First-principles data

## sodium triniobate (NaNb3O8) (#59), substitutional N impurity at the O site (NO) (site 4 of 5), substituted fraction x = 1/32
HISS results
calculated widest gap in the density of states around EF: 3.872 eV
calculated electronic gap between occupied and empty levels: 3.872 eV
total spin magnetic moment of the cell: 1 Bohr magnetons
highest spin magnetic moment among all atomic sites: 0.737 Bohr magnetons

## cubic rubidium hexafluorotitanate (#225), substitutional S impurity at the F site (SF), substituted fraction x = 1/24
HSE06 results
remark: doubtful
calculated widest gap in the density of states around EF: 2.351 eV